We ran HSE06+D3 on monoclinic MoSbO<sub>5</sub> in Pc, No. 7 and found that its computed minimum direct band gap is 2.40 eV and its density ρ is 5.68 g cm⁻³.

When trigonal Mn<sub>9</sub>Na<sub>2</sub>SiO<sub>12</sub> in P3m1, No. 156 is calculated with r2SCAN+U (remark: the magnetic order is undecided), the highest magnetic moment on any atom is 3.95 Bohr magnetons, the saturation magnetic polarisation J<sub>s</sub> is 0.18 T and the energy of the lowest non-ferromagnetic order relative to the ferromagnetic state is -122.8 meV per magnetic atom.

We ran HSE06 hybrid DFT on Fe3PS6 in Cm and found that its computed minimum direct band gap is 1.52 eV.

We ran PBEsol+DMFT at 1200 K with a fixed double counting on cubic IrCoMnSi in F-43m, No. 216 (double counting: fixed, kelvin: 1200) and found that its magnetic-ion character at the poorer band edge in DMFT, set to 0 if gapless or if a wide band determines the gap is 0.00 %.

When Ti3WN6 in R-3 is calculated with r2SCAN meta-GGA, the computed VBM–CBM gap is 1.37 eV.

When triclinic MoSnO<sub>3</sub> in P-1, No. 2 is calculated with r2SCAN+rVV10, the computed minimum direct band gap is 0.68 eV.

We ran r2SCAN meta-GGA on monoclinic NiTi<sub>2</sub>Ge<sub>2</sub> in C2/m, No. 12 and found that its average volume per atom is 14.8 A^3/atom.

When orthorhombic Al<sub>3</sub>RuCr in Cmcm, No. 63 is calculated with r2SCAN meta-GGA, the density ρ is 5.58 g cm⁻³, the energy above the convex hull of competing phases is 81 meV per atom, the energy of cohesion is 4.59 eV atom⁻¹ and the electronic DOS g(E<sub>F</sub>) is 0.17 per eV per atom.

When triclinic MgAg<sub>2</sub>O<sub>2</sub> in P-1, No. 2 is calculated with r2SCAN+rVV10, the net magnetic moment μ is 0.00 Bohr magnetons per atom.

We ran r2SCAN+U on orthorhombic AlCoBO<sub>4</sub> in Pnma, No. 62 and found that its density ρ is 4.33 g cm⁻³ and its energy above the convex hull of competing phases is 22 meV per atom.

We ran r2SCAN meta-GGA on tetragonal NbCu<sub>2</sub>O<sub>4</sub>F in P4/nmm, No. 129 and found that its computed minimum direct band gap is 0.95 eV.

When monoclinic MoSiO<sub>4</sub> in C2/m, No. 12 is calculated with HSE06 hybrid DFT, the computed minimum direct band gap is 1.47 eV and the density ρ is 5.65 g cm⁻³.